Computed values

formula, space group, system, measured, method, remark, result
Cu2ZnHfS4, "I-4, no. 82", -, -, PET-OMAD-S (machine-learned potential), -, V/N 19.2 Å3/atom
Bi2O3, "Fd-3m, no. 227", -, -, DFT (LDA), -, reciprocal of the direction-averaged inverse hole effective mass 2.554 m₀
Ta2O5, Cmmm, -, -, MACE-MPA-0 (machine-learned potential), without LO-TO splitting, highest-frequency Γ mode without LO–TO splitting 808 1/cm
WSe2, -, 2D sheet, -, DFT (PBE), -, average in-plane Young's modulus Y_2D 115.0 N/m
V4O, "Pm-3m, no. 221", same cell size and shape as V4N, -, DFT (LDA), -, "near-Fermi-level density of states (DOS, window half-width ≈ 0.2 eV) 1.369 states/eV per atom"
double perovskite LiSr2ReO6, "Fm-3m, no. 225", +2% [111] uniaxial strain, -, r2SCAN+SOC, -, conduction-band effective mass 1.03 m₀
HfNbCN, P4/mmm, -, -, rSCAN, -, "near-Fermi-level density of states (DOS, window half-width ≈ 0.2 eV) 0.341 states/eV per atom; Fermi-surface average of v_F 8.482 10⁵ m/s"
LaIn6, P4/nbm, -, -, MACE-MPA-0 (machine-learned potential), -, ΔH_f -0.22 eV per atom
IrNiSi2, "P4mm, no. 99", -, -, DFT (PBEsol), -, density ρ 10.13 g cm⁻³; average nearest-neighbor distance 2.355 angstrom; unit-cell parameter a 3.204 angstrom; lattice constant c 4.902 angstrom; Ir-site bond length averaged over the 10 nearest neighbours 2.598 angstrom
MgAu2C2, "P-3m1, no. 164", -, -, revPBE, -, "near-Fermi-level density of states (DOS, window half-width ≈ 0.2 eV) 0.560 states/eV per atom"
WReS2Te2, P-6m2, -, -, rev-vdW-DF2, -, "near-Fermi-level density of states (DOS, window half-width ≈ 0.2 eV) 0.326 states/eV per atom"
Na2PtO6, R-3, at 1.5 GPa, -, DFT (PBEsol), doubtful, reciprocal of the direction-averaged inverse hole effective mass 2.392 m₀
SnPb4CGe4, "R3m, no. 160", -, -, MS2, -, "near-Fermi-level density of states (DOS, window half-width ≈ 0.2 eV) 0.204 states/eV per atom"
CdCo2O3, "P3m1, no. 156", at a pressure of 16 GPa, -, DFT (PBEsol), doubtful, spin polarization P close to the Fermi level -47.43 %
V4AlC3 MAX phase, "P6_3/mmc, no. 194", biaxially strained by +1.5% in the (0001) plane, "unstrained V4AlC3 (P63/mmc): a = 2.93, c = 22.74 Å, density 5.16 g/cm³ (theoretical density from lattice parameters)", DFT (PBE), -, unit-cell parameter a 2.970 angstrom; lattice constant c 22.61 angstrom; density ρ 5.132 g cm⁻³; average nearest-neighbor distance 2.139 angstrom; shortest C–neighbor distance in the first coordination shell 2.012 angstrom; largest C–ligand distance in the first coordination shell 2.111 angstrom
HfPt5, "F-43m, no. 216", -, -, DFT (PBE), -, ΔH_f -0.52 eV per atom
GePbCSn, P-4m2, -, -, PET-OMat-S (machine-learned potential), -, K_0 58 GPa
HfZr2N3, "P2/m, no. 10", biaxially strained by -0.75% in the (001) plane, -, DFT (PBEsol), -, calculated VBM–CBM gap 0.00 eV
SrNdZnTaO6, F-43m, -, -, LAK, not the ground state, largest local spin magnetic moment μ_spin 2.953 Bohr magnetons
CaCdO2, "P4/mmm, no. 123", same cell size and shape as CaCuO2, -, PW91, "doubtful: the k-mesh, or the interpolation on it, may be too coarse", "near-Fermi-level density of states (DOS, window half-width ≈ 0.2 eV) 0.144 states/eV per atom"
BaSrPI, "R3m, no. 160", -, -, PET-OMAD-S (machine-learned potential), -, G_Hill 15.68 GPa; aggregate Young's modulus Y (VRH) 39.42 GPa; stiffness matrix element C11 52.02 GPa; stiffness matrix element C12 14.50 GPa; stiffness matrix element C13 17.84 GPa; stiffness matrix element C33 39.64 GPa
CaLu2ZrCu4, R-3m, -1.5% uniaxial strain along [0001], -, DFT (PBE), -, "near-Fermi-level density of states (DOS, window half-width ≈ 0.2 eV) 0.777 states/eV per atom; energy relative to the unstrained structure 1.303 meV atom⁻¹; longitudinal stress in uniaxial tension (+) or compression (−) -1.229 GPa"
EuHgO2, "P6_322, no. 182", -, -, PBE+U, -, unit-cell parameter a 6.511 angstrom; lattice constant c 12.51 angstrom
Ag2ZnSnS4, I-4, -, -, DFT (PBEsol), -, ΔH_f -0.41 eV per atom
Zn3As2, Ia-3, -2% biaxial strain in the (001) plane, -, DFT (PBE), -, energy relative to the unstrained structure 4.500 meV atom⁻¹; half-trace of the in-plane stress tensor (compression negative) -1.564 GPa
Fe3Co8Pd, "P2/m, no. 10", biaxially strained by -1% in the (010) plane, -, DFT (PBEsol), -, V/N 10.9 Å3/atom
PdCuCoSn, "Pmm2, no. 25", -, -, DFT (PBEsol), -, V/N 14.0 Å3/atom
CrFeAlSb, "P2_1, no. 4", -2% [001] uniaxial strain, -, DFT (PBE), -, largest local spin magnetic moment μ_spin 2.124 Bohr magnetons; energy relative to the unstrained structure 2.946 meV atom⁻¹; longitudinal stress in uniaxial tension (+) or compression (−) -3.115 GPa
Ti4Si3Ge, Fmmm, +2.4% uniaxial strain along [001], -, DFT (r2SCAN), -, largest Ge–ligand distance in the first coordination shell 2.894 angstrom; average lateral strain -0.639 %
MgZnIn4O8, "F-43m, no. 216", biaxially strained by -3% in the (001) plane, -, DFT (PBE), -, density ρ 6.241 g cm⁻³; average nearest-neighbor distance 2.071 angstrom; shortest Mg–neighbor distance in the first coordination shell 2.026 angstrom; largest Mg–ligand distance in the first coordination shell 2.026 angstrom; out-of-plane strain ε_⊥ for the (001) orientation 3.201 %
Pb2CdSeTe2, "P3m1, no. 156", at a pressure of 3 GPa, -, DFT (LDA), -, V/N 27.4 Å3/atom
CdZnTe2, "P3m1, no. 156", -, -, HSE06@PBE, -, calculated VBM–CBM gap 1.60 eV